Relaxed structures from a DFT study of interstitial O near the interface of amorphous HfO2 on amorphous InGa3Zn2O8

They can include metastable forms and reference structures, such as a clean host or a free molecule. Learned potentials proposed many of the starting structures, and made any amorphous part.

A periodic cell (Ga30Hf40In10O161Zn20), relaxed in r2SCAN:
261
Lattice="11 0 0 0 11 0 0 0 25.96" pbc="T T T"
O 6.291 8.379 0.004
Ga 0.871 4.822 0.193
O 3.055 0.169 0.448
O 0.605 1.307 0.365
Ga 1.806 9.422 0.469
O 0.657 7.963 0.711
O 4.491 0.055 0.793
O 4.516 5.772 0.753
O 3.49 8.522 0.916
O 10.263 5.806 0.965
Zn 4.772 2.119 1.058
In 9.737 2.413 1.089
O 7.667 9.953 1.336
Zn 7.264 0.852 1.742
O 1.828 5.473 1.691
O 7.203 5.862 1.708
Zn 7.112 7.952 1.763
In 9.761 9.838 1.833
O 0.936 10.314 1.923
Ga 1.453 1.256 2.08
O 3.2 2.06 2.237
O 6.275 2.643 2.189
Zn 5.748 4.621 2.177
Ga 0.505 6.776 2.233
Ga 4.533 9.67 2.203
O 9.082 7.793 2.31
O 0.609 2.996 2.383
In 3.447 6.751 2.449
O 9.29 0.872 2.488
Ga 8.922 5.585 2.514
O 8.935 3.705 2.571
Zn 2.613 3.846 2.732
O 5.246 8.017 2.895
O 5.777 0.015 3.033
O 1.699 7.84 3.155
O 4.24 4.901 3.4
O 3.307 10.178 3.454
O 10.601 5.8 3.559
Zn 4.081 0.996 3.728
Zn 7.625 2.835 3.675
Ga 1.468 9.647 3.715
Ga 0.158 4.058 3.869
O 1.185 0.737 4.042
O 10.289 9.644 4.012
O 8.165 6.043 4.266
In 10.103 0.798 4.504
In 9.088 7.922 4.481
Ga 6.782 10.62 4.505
O 1.887 4.268 4.588
Ga 5.466 7.841 4.747
O 7.12 8.85 4.704
O 3.475 6.898 4.888
O 8.035 0.97 4.952
O 10.234 2.964 5.031
O 6.617 3.551 5.103
Ga 3.455 5.05 5.185
O 3.702 1.949 5.292
Ga 7.238 5.178 5.555
O 1.625 9.319 5.585
O 5.899 6.399 5.75
O 5.894 0.219 5.999
In 1.915 1.212 6.011
Ga 2.763 8.03 6.132
Zn 5.074 2.903 6.181
O 9.757 7.88 6.449
O 4.589 8.68 6.353
O 10.828 0.323 6.551
Zn 0.015 9.314 6.672
Ga 7.471 1.105 6.785
Ga 10.463 3.39 6.803
O 4.071 4.518 6.854
Ga 4.756 10.367 7.132
O 1.073 2.636 7.303
O 10.553 5.135 7.301
O 7.962 5.18 7.274
Zn 5.673 7.22 7.438
O 3.042 10.994 7.397
O 6.323 2.321 7.578
O 9.105 2.304 7.571
Ga 9.135 6.61 7.625
O 2.047 7.436 7.718
O 8.332 10.743 7.786
Ga 9.948 0.617 8.213
O 7.424 7.641 8.232
Zn 0.945 5.879 8.278
O 5.793 10.398 8.634
In 7.708 3.599 8.677
O 0.393 9.824 8.656
Ga 4.212 4.659 8.788
O 4.557 6.648 8.898
Ga 7.462 9.411 8.864
Ga 2.203 10.326 8.903
Zn 1.779 2.651 9.013
Zn 5.471 1.538 9.185
O 3.779 2.86 9.151
O 10.216 6.903 9.21
Ga 2.863 7.388 9.457
O 6.023 4.615 9.588
O 2.38 5.463 9.6
O 3.477 9.175 9.576
O 1.956 0.772 9.966
O 9.923 1.004 10.043
Ga 10.728 8.695 10.017
O 7.192 2.037 10.08
O 8.955 9.329 10.135
In 6.336 6.632 10.204
O 8.876 4.159 10.441
O 6.438 8.821 10.489
O 1.35 7.847 10.599
Ga 9.569 5.871 10.674
Ga 4.884 9.89 10.674
O 4.849 0.714 10.791
O 1.141 3.14 10.752
Ga 8.319 0.921 11.016
Zn 0.505 0.451 11.15
In 3.314 1.997 11.21
O 8.163 6.854 11.19
Ga 1.85 4.803 11.413
Zn 7.217 3.462 11.54
O 3.549 4.028 11.684
O 10.989 5.328 11.68
Ga 7.965 8.797 11.696
O 5.077 6.696 11.87
O 0.092 9.612 11.857
In 10.27 3.146 12.011
O 7.704 10.672 12.214
O 4.533 9.383 12.39
O 8.342 2.1 12.499
Ga 4.732 5.073 12.526
Ga 1.143 8.05 12.493
O 10.965 1.294 12.815
O 2.116 6.33 12.818
O 2.792 0.934 12.918
O 6.239 4.135 12.962
Zn 5.696 8.067 13.2
O 1.282 3.724 13.322
O 10.591 7.416 13.393
O 7.6 8.236 13.387
Zn 10.364 10.412 13.466
Zn 3.466 10.229 13.632
O 9.703 4.207 13.794
Hf 0.247 5.529 13.862
Hf 7.407 0.805 14.084
Hf 1.546 1.94 14.098
O 2.11 8.631 14.055
O 4.298 5.246 14.372
Zn 8.919 7.446 14.545
O 5.716 2.026 14.688
Hf 3.176 6.928 14.706
O 8.92 10.681 14.736
Hf 5.745 4.021 15.029
O 4.91 7.954 14.969
O 0.533 10.819 15.048
O 8.451 2.142 15.332
O 6.12 10.62 15.271
O 1.652 5.674 15.36
O 3.012 2.443 15.487
O 3.306 10.583 15.526
O 7.327 5.077 15.571
O 10.062 5.968 15.599
O 0.368 2.222 15.742
Hf 9.132 4.095 15.794
Hf 9.929 0.861 16.108
Hf 4.594 1.004 16.105
Hf 1.562 9.472 16.14
O 7.933 7.889 16.161
Hf 6.154 8.87 16.432
O 2.683 7.677 16.593
O 10.98 8.13 16.688
O 5.403 3.934 17.009
O 10.945 4.138 17.047
Hf 1.813 3.012 17.136
Hf 0.678 6.23 17.075
O 5.453 7.186 17.539
O 10.103 10.396 17.503
O 5.931 1.203 17.614
O 8.423 4.28 17.698
Hf 9.122 8.506 17.738
Hf 6.836 5.64 17.787
O 9.493 1.84 17.885
O 3.482 1.894 17.88
O 4.934 9.709 17.945
O 7.479 9.707 17.907
O 2.154 10.104 17.877
O 2.174 4.845 18.006
Hf 3.661 8.091 18.428
O 1.025 1.799 18.533
O 8.213 6.857 18.677
Hf 5.262 2.85 18.789
Hf 10.034 3.656 18.886
O 10.725 5.78 18.885
O 1.63 7.522 18.971
Hf 6.379 10.934 19.228
Hf 10.038 0.424 19.261
Hf 2.642 0.518 19.301
O 6.041 4.789 19.398
O 10.114 8.442 19.538
O 3.82 6.488 19.687
O 6.892 2.103 19.797
Hf 1.758 5.632 19.914
O 4.599 0.941 19.987
O 3.224 9.418 20.092
O 0.76 10.79 20.139
O 8.33 10.813 20.129
O 8.817 4.529 20.237
O 0.693 3.92 20.305
O 4.159 3.457 20.412
Hf 9.441 6.5 20.43
O 9.825 2.096 20.465
Hf 0.94 8.779 20.515
O 6.115 9.748 20.956
O 2.32 1.632 21.105
Hf 4.729 5.331 21.161
O 0.39 6.783 21.247
Hf 7.61 3.251 21.283
O 8.048 7.691 21.322
Hf 0.52 2.321 21.539
O 2.635 5.579 21.739
Hf 4.333 9.023 21.846
Hf 8.108 9.638 21.824
O 10.263 9.523 21.899
Hf 4.175 2.019 21.962
O 6.625 4.897 21.967
O 5.283 7.177 22.031
O 2.25 8.418 22.157
O 9.128 5.691 22.443
O 6.197 2.132 22.498
O 4.147 10.95 22.477
O 4.23 3.979 22.885
Hf 7.242 6.664 22.939
O 8.671 2.823 22.959
O 0.456 3.51 23.131
Hf 1.589 6.735 23.067
O 0.356 0.972 23.206
O 7.233 8.679 23.52
O 8.642 10.77 23.51
O 0.147 8.097 23.844
Hf 10.699 10.124 23.753
O 3.129 1.716 23.935
Hf 9.622 4.406 23.905
O 4.248 8.938 24.02
Hf 7.102 2.178 24.385
O 3.092 6.364 24.401
O 0.316 5.761 24.544
O 5.785 5.953 24.471
Hf 3.94 10.882 24.485
O 6.012 0.281 24.648
Hf 1.244 2.167 24.641
O 8.495 6.455 24.721
O 1.651 10.141 24.727
Hf 4.121 4.493 24.755
O 8.013 3.871 25.11
Hf 7.502 9.966 25.15
O 5.398 2.998 25.388
Hf 10.176 7.347 25.406
Hf 4.625 7.459 25.361
O 10.661 3.474 25.529
O 2.333 3.796 25.472
O 9.6 9.394 25.532
Zn 7.168 5.441 25.812
O 8.154 1.22 25.884

A periodic cell (Ga30Hf40In10O161Zn20), relaxed in r2SCAN:
261
Lattice="11 0 0 0 11 0 0 0 25.96" pbc="T T T"
O 6.27 8.426 0.011
Ga 0.872 4.898 0.104
O 0.588 1.326 0.396
Ga 1.791 9.369 0.559
O 4.506 5.751 0.718
O 4.422 10.974 0.65
Zn 5.054 1.843 0.802
O 0.459 8.107 0.826
O 10.26 5.854 0.899
O 3.43 8.476 0.913
In 9.726 2.462 1.049
O 7.714 9.965 1.331
O 3.343 2.623 1.406
O 1.812 5.564 1.595
O 7.166 5.807 1.668
Zn 7.358 0.836 1.766
Zn 7.057 7.93 1.761
In 9.783 9.767 1.842
O 0.996 10.317 1.982
O 6.317 2.597 2.114
Zn 5.67 4.543 2.053
Ga 4.514 9.781 2.097
Ga 1.214 1.224 2.197
Ga 0.484 6.777 2.235
O 8.98 7.741 2.337
O 3.043 1.556 2.394
O 0.624 3.028 2.404
In 3.466 6.779 2.441
O 9.411 0.861 2.474
Ga 8.881 5.614 2.495
O 8.957 3.725 2.562
Zn 2.564 3.945 2.628
O 5.241 8.058 2.849
O 5.8 0.021 3.034
O 1.696 7.828 3.145
O 4.236 4.915 3.371
O 10.578 5.799 3.533
O 3.377 10.066 3.542
Zn 7.582 2.897 3.618
Ga 1.52 9.617 3.759
Zn 4.167 0.861 3.899
Ga 0.124 4.06 3.883
O 10.239 9.594 4.007
O 1.127 0.673 4.128
O 8.16 5.993 4.279
In 10.055 0.739 4.549
O 1.883 4.293 4.525
In 9.039 7.891 4.503
Ga 6.772 10.576 4.509
Ga 5.407 7.833 4.714
O 7.08 8.813 4.742
O 3.47 6.901 4.876
O 8.012 0.923 4.966
O 10.226 2.942 5.04
O 6.603 3.511 5.104
Ga 3.457 5.04 5.148
O 3.667 1.954 5.318
Ga 7.199 5.154 5.552
O 1.591 9.266 5.614
O 5.872 6.389 5.725
O 5.844 0.202 5.983
In 1.882 1.216 6.044
Zn 5.047 2.903 6.197
Ga 2.751 7.996 6.154
O 4.565 8.654 6.375
O 9.719 7.863 6.47
O 10.8 0.296 6.593
Zn 10.99 9.282 6.705
Ga 7.428 1.083 6.781
Ga 10.425 3.378 6.809
O 4.048 4.521 6.841
Ga 4.729 10.342 7.14
O 1.044 2.645 7.316
O 10.52 5.122 7.312
O 7.924 5.162 7.275
Zn 5.656 7.198 7.42
O 3.015 10.975 7.401
O 6.294 2.301 7.583
O 9.072 2.291 7.575
Ga 9.106 6.584 7.638
O 2.028 7.398 7.731
O 8.291 10.73 7.796
Ga 9.903 0.609 8.225
O 7.395 7.615 8.25
Zn 0.919 5.852 8.294
O 5.767 10.381 8.639
In 7.682 3.583 8.68
O 0.384 9.783 8.674
Ga 4.192 4.647 8.784
O 4.542 6.629 8.895
Ga 7.438 9.391 8.873
Ga 2.183 10.303 8.91
Zn 1.759 2.64 9.022
O 3.759 2.847 9.147
Zn 5.448 1.52 9.191
O 10.195 6.879 9.223
Ga 2.848 7.364 9.466
O 6.003 4.596 9.595
O 2.365 5.439 9.611
O 3.457 9.152 9.583
O 1.937 0.755 9.965
O 9.9 0.987 10.05
Ga 10.713 8.665 10.03
O 7.17 2.022 10.086
O 8.941 9.307 10.142
In 6.321 6.618 10.199
O 8.863 4.141 10.444
O 6.423 8.81 10.499
O 1.335 7.816 10.614
Ga 9.552 5.853 10.691
Ga 4.864 9.873 10.676
O 4.828 0.697 10.798
O 1.133 3.12 10.765
Ga 8.298 0.91 11.023
Zn 0.486 0.431 11.148
In 3.293 1.982 11.212
O 8.143 6.835 11.202
Ga 1.843 4.781 11.426
Zn 7.202 3.455 11.536
O 3.546 4.007 11.696
O 10.977 5.306 11.692
Ga 7.952 8.782 11.704
O 5.062 6.679 11.869
O 0.084 9.593 11.867
In 10.255 3.136 12.021
O 7.692 10.659 12.222
O 4.514 9.36 12.392
O 8.326 2.093 12.504
Ga 4.726 5.057 12.535
Ga 1.137 8.03 12.503
O 10.948 1.281 12.812
O 2.115 6.311 12.83
O 2.775 0.913 12.919
O 6.252 4.145 12.967
Zn 5.687 8.049 13.192
O 1.281 3.706 13.325
O 10.586 7.391 13.403
O 7.592 8.223 13.399
Zn 10.362 10.4 13.47
Zn 3.451 10.212 13.631
O 9.706 4.193 13.815
Hf 0.256 5.509 13.876
Hf 7.404 0.801 14.085
Hf 1.529 1.916 14.1
O 2.1 8.614 14.066
O 4.316 5.237 14.386
Zn 8.917 7.413 14.543
O 5.712 2.031 14.693
Hf 3.183 6.918 14.713
O 8.923 10.675 14.736
Hf 5.784 4.025 15.033
O 4.92 7.94 14.973
O 0.554 10.842 15.045
O 8.438 2.134 15.339
O 6.117 10.614 15.253
O 1.672 5.656 15.372
O 2.993 2.407 15.489
O 3.308 10.559 15.527
O 7.373 5.062 15.591
O 10.09 5.944 15.62
O 0.331 2.261 15.728
Hf 9.175 4.06 15.825
Hf 9.933 0.862 16.099
Hf 4.595 0.987 16.098
O 7.955 7.866 16.167
Hf 1.564 9.475 16.151
Hf 6.176 8.865 16.415
O 2.697 7.677 16.6
O 10.996 8.119 16.691
O 5.423 3.975 17.017
Hf 1.827 3.011 17.136
O 10.98 4.143 17.082
Hf 0.703 6.225 17.082
O 5.492 7.197 17.55
O 10.148 10.395 17.483
O 5.951 1.221 17.582
O 8.464 4.29 17.73
Hf 9.146 8.51 17.733
Hf 6.879 5.643 17.789
O 3.505 1.896 17.875
O 9.523 1.851 17.872
O 4.952 9.726 17.905
O 7.51 9.724 17.87
O 2.154 10.107 17.89
O 2.207 4.838 18.012
Hf 3.699 8.093 18.424
O 1.054 1.79 18.532
O 8.257 6.868 18.688
Hf 5.284 2.861 18.774
Hf 10.079 3.665 18.914
O 10.774 5.79 18.917
O 1.671 7.533 18.982
Hf 10.082 0.429 19.239
Hf 6.419 10.962 19.189
Hf 2.692 0.519 19.302
O 6.124 4.772 19.419
O 10.152 8.473 19.535
O 6.934 2.116 19.747
O 3.854 6.466 19.655
Hf 1.796 5.636 19.917
O 4.645 0.951 19.969
O 3.271 9.44 20.077
O 8.365 10.83 20.096
O 0.788 10.818 20.182
O 0.757 3.907 20.324
O 8.896 4.558 20.285
O 9.89 2.092 20.437
O 4.203 3.466 20.408
Hf 9.476 6.543 20.451
Hf 0.989 8.798 20.495
O 6.14 9.776 20.905
O 2.39 1.615 21.115
Hf 7.59 3.304 21.229
Hf 4.756 5.35 21.165
O 0.421 6.83 21.268
O 8.063 7.731 21.313
Hf 0.583 2.279 21.519
O 2.674 5.631 21.738
Hf 8.087 9.677 21.799
Hf 4.381 9.077 21.857
O 10.246 9.512 21.93
Hf 4.231 2.033 21.985
O 6.651 4.944 21.976
O 5.298 7.213 21.998
O 2.292 8.487 22.138
O 6.25 2.159 22.449
O 9.146 5.779 22.495
O 4.246 10.99 22.519
O 8.727 2.831 22.851
O 4.259 3.998 22.86
Hf 7.239 6.724 22.946
O 0.51 3.465 23.107
Hf 1.651 6.812 23.064
O 0.459 0.948 23.243
O 7.169 8.769 23.47
O 8.646 10.834 23.48
Hf 10.634 10.191 23.731
Hf 9.722 4.364 23.792
O 3.216 1.748 24.025
O 0.356 8.265 23.974
O 4.281 8.945 24.011
Hf 7.197 2.202 24.323
O 0.289 5.832 24.448
O 3.118 6.398 24.381
O 5.795 5.992 24.451
Hf 3.956 10.882 24.561
O 6.097 0.364 24.66
Hf 1.312 2.173 24.696
Hf 4.168 4.494 24.744
O 8.41 6.703 24.753
O 8.121 3.945 25
O 1.967 10.366 25.007
Hf 7.489 9.977 25.152
O 5.56 3.081 25.282
O 2.304 3.92 25.31
Hf 10.169 7.383 25.355
Hf 4.629 7.471 25.357
O 10.709 3.508 25.499
O 9.575 9.44 25.473
Zn 7.224 5.454 25.761
O 8.225 1.302 25.886

A periodic cell (Ga30Hf40In10O161Zn20, net moment 2 μB), relaxed in r2SCAN:
261
Lattice="11 0 0 0 11 0 0 0 25.96" pbc="T T T"
O 6.275 8.361 0.005
Ga 0.886 4.811 0.148
O 2.008 1.235 0.335
Ga 1.792 9.328 0.625
O 4.505 5.768 0.746
O 4.472 10.977 0.657
O 0.503 8.037 0.811
O 10.28 5.795 0.914
O 3.441 8.472 0.91
Zn 4.78 1.912 1.016
In 9.612 2.382 1.016
O 7.636 9.914 1.375
O 1.832 5.463 1.661
O 7.192 5.833 1.7
Zn 7.216 0.804 1.771
Zn 7.078 7.928 1.774
In 9.742 9.807 1.793
O 0.943 10.405 1.91
O 6.269 2.634 2.141
Zn 5.707 4.576 2.094
Ga 4.526 9.779 2.09
Ga 1.598 1.238 2.228
Ga 0.501 6.738 2.241
O 0.576 2.836 2.268
O 9.049 7.742 2.337
O 3.312 2.083 2.355
O 9.277 0.847 2.462
Ga 8.908 5.591 2.515
In 3.469 6.771 2.456
O 8.97 3.697 2.569
Zn 2.678 3.874 2.664
O 5.215 8.086 2.88
O 5.773 0.039 3.069
O 1.697 7.858 3.108
O 4.259 4.929 3.392
O 3.272 10.223 3.374
O 10.615 5.724 3.52
Zn 7.588 2.857 3.629
Ga 1.457 9.645 3.734
Zn 4.143 0.985 3.82
Ga 0.138 3.955 3.755
O 10.312 9.628 3.965
O 1.195 0.721 4.1
O 8.196 6.021 4.286
In 10.093 0.778 4.478
O 1.877 4.196 4.488
In 9.08 7.924 4.485
Ga 6.793 10.609 4.516
Ga 5.459 7.862 4.72
O 7.125 8.842 4.709
O 3.419 6.869 4.885
O 8.041 0.952 4.957
O 10.254 2.924 5.001
O 6.617 3.535 5.101
Ga 3.411 5.021 5.153
O 3.699 1.926 5.365
Ga 7.219 5.174 5.543
O 1.618 9.295 5.585
O 5.884 6.408 5.714
O 5.893 0.209 6.003
In 1.899 1.206 6.056
Ga 2.754 8.006 6.142
Zn 5.068 2.925 6.198
O 4.575 8.676 6.327
O 9.751 7.888 6.448
O 10.817 0.311 6.554
Zn 0.023 9.306 6.7
Ga 7.468 1.112 6.779
Ga 10.452 3.398 6.766
O 4.037 4.529 6.836
Ga 4.747 10.358 7.128
O 1.051 2.649 7.309
O 10.538 5.139 7.281
O 7.936 5.187 7.268
Zn 5.666 7.208 7.414
O 3.028 10.963 7.407
O 9.095 2.314 7.55
O 6.317 2.322 7.579
Ga 9.12 6.61 7.615
O 2.026 7.439 7.729
O 8.317 10.753 7.795
Ga 9.935 0.629 8.207
O 7.409 7.644 8.223
Zn 0.921 5.878 8.285
O 5.776 10.388 8.634
In 7.702 3.603 8.672
O 0.39 9.819 8.667
Ga 4.194 4.663 8.78
O 4.545 6.65 8.88
Ga 7.451 9.413 8.864
Ga 2.198 10.317 8.925
Zn 1.762 2.663 9.017
O 3.765 2.864 9.141
Zn 5.464 1.536 9.18
O 10.202 6.898 9.202
Ga 2.851 7.382 9.463
O 6.009 4.619 9.576
O 2.367 5.462 9.599
O 3.466 9.165 9.602
O 1.948 0.778 9.965
O 9.913 1.011 10.037
Ga 10.718 8.694 10.023
O 7.184 2.04 10.076
O 8.947 9.325 10.136
In 6.323 6.636 10.194
O 8.866 4.162 10.435
O 6.433 8.824 10.491
O 1.333 7.84 10.603
Ga 9.556 5.874 10.673
Ga 4.88 9.892 10.681
O 4.84 0.716 10.785
O 1.129 3.144 10.755
Ga 8.311 0.925 11.012
Zn 0.495 0.462 11.148
In 3.307 2.002 11.207
O 8.148 6.854 11.187
Ga 1.841 4.803 11.42
Zn 7.205 3.466 11.533
O 3.544 4.034 11.678
O 10.979 5.335 11.678
Ga 7.957 8.797 11.699
O 5.064 6.706 11.861
O 0.091 9.622 11.857
In 10.259 3.153 12.011
O 7.7 10.675 12.212
O 4.54 9.398 12.403
O 8.333 2.107 12.495
Ga 4.722 5.084 12.522
Ga 1.136 8.057 12.496
O 10.959 1.305 12.814
O 2.111 6.339 12.82
O 2.786 0.943 12.917
O 6.232 4.147 12.952
Zn 5.69 8.067 13.204
O 1.28 3.735 13.316
O 10.584 7.425 13.394
O 7.595 8.237 13.392
Zn 10.362 10.423 13.466
Zn 3.463 10.241 13.637
O 9.699 4.217 13.793
Hf 0.243 5.539 13.86
Hf 7.402 0.814 14.082
Hf 1.542 1.952 14.099
O 2.104 8.639 14.06
O 4.297 5.26 14.368
Zn 8.908 7.442 14.553
O 5.712 2.039 14.687
Hf 3.171 6.938 14.714
O 8.919 10.693 14.734
Hf 5.749 4.035 15.023
O 4.906 7.963 14.975
O 0.537 10.843 15.046
O 8.444 2.154 15.325
O 6.117 10.631 15.265
O 1.65 5.68 15.358
O 3.004 2.451 15.489
O 3.301 10.593 15.529
O 7.335 5.088 15.555
O 10.062 5.978 15.597
O 0.355 2.254 15.735
Hf 9.133 4.101 15.794
Hf 9.929 0.88 16.101
Hf 4.597 1.012 16.109
Hf 1.556 9.485 16.139
O 7.926 7.886 16.177
Hf 6.15 8.887 16.436
O 2.669 7.684 16.603
O 10.973 8.143 16.692
O 5.405 3.968 17.002
Hf 1.814 3.033 17.139
O 10.95 4.161 17.054
Hf 0.677 6.245 17.07
O 10.108 10.413 17.493
O 5.946 1.23 17.603
O 5.449 7.22 17.55
O 8.425 4.312 17.693
Hf 9.122 8.521 17.746
Hf 6.839 5.676 17.778
O 3.492 1.911 17.877
O 9.491 1.865 17.872
O 4.928 9.75 17.927
O 7.485 9.73 17.901
O 2.156 10.097 17.88
O 2.175 4.876 18.006
Hf 3.649 8.135 18.44
O 1.028 1.806 18.52
O 8.215 6.881 18.691
Hf 5.278 2.878 18.779
Hf 10.034 3.682 18.881
O 10.73 5.819 18.891
O 1.626 7.573 19.01
Hf 10.034 0.444 19.246
Hf 6.393 10.961 19.228
Hf 2.673 0.523 19.289
O 6.053 4.823 19.387
O 10.101 8.483 19.558
O 3.818 6.519 19.686
O 6.913 2.135 19.784
Hf 1.76 5.673 19.913
O 4.631 0.956 19.972
O 3.247 9.469 20.101
O 0.75 10.828 20.149
O 8.339 10.838 20.142
O 8.824 4.555 20.233
O 0.711 3.943 20.278
O 9.831 2.12 20.447
O 4.182 3.485 20.4
Hf 9.441 6.517 20.441
Hf 0.915 8.825 20.549
O 6.129 9.75 20.934
O 2.374 1.655 21.038
Hf 4.729 5.356 21.155
Hf 7.612 3.278 21.277
O 0.375 6.822 21.283
O 8.056 7.699 21.343
Hf 0.56 2.304 21.467
O 2.633 5.615 21.74
Hf 8.118 9.652 21.836
Hf 4.351 9.073 21.865
Hf 4.193 2.028 21.956
O 6.626 4.927 21.956
O 10.237 9.518 21.971
O 5.272 7.199 22.064
O 2.264 8.463 22.154
O 6.207 2.166 22.477
O 9.124 5.67 22.458
O 4.228 10.976 22.504
O 4.245 4.006 22.864
Hf 7.229 6.676 22.945
O 0.543 0.869 23.035
O 8.649 2.827 22.963
O 0.404 3.449 23.089
Hf 1.613 6.789 23.067
O 7.21 8.705 23.517
O 8.635 10.807 23.533
Hf 10.63 10.239 23.835
O 3.15 1.741 23.863
Hf 9.649 4.375 23.889
O 0.323 8.253 24.003
O 4.207 8.991 24.061
Hf 7.081 2.174 24.372
O 3.094 6.369 24.393
O 0.3 5.77 24.482
O 5.793 5.942 24.478
O 6.037 0.312 24.57
Hf 1.212 2.095 24.588
Hf 3.966 10.961 24.551
Hf 4.12 4.473 24.742
O 8.481 6.46 24.714
O 1.867 10.297 25.001
O 8.106 3.817 25.191
Hf 7.45 9.957 25.179
Hf 4.617 7.458 25.335
O 5.402 2.987 25.379
O 2.315 3.816 25.382
Hf 10.164 7.334 25.378
O 10.766 0.789 25.535
O 9.473 9.302 25.526
O 10.748 3.388 25.557
Zn 7.188 5.403 25.8
O 8.06 1.177 25.908
